Computed values

HSE06 on r2SCAN geometries predicts that a Zn atom (bonded to 4 O; 3.73 Å from the defect) at an O vacancy holding two H (charge 0; as two H on metals; the missing O was bonded to 2 In and 1 Ga; nearest metals Ga at 1.8 Å, In at 2.3 Å, In at 2.4 Å, Ga at 3.2 Å and Ga at 3.4 Å) in a-InGaZnO4 (low density, 5.24 g/cc) (remark: such values missed their lab check; a learned potential made the glass) has a QCC C_Q for Zn-67 of 25.4 MHz.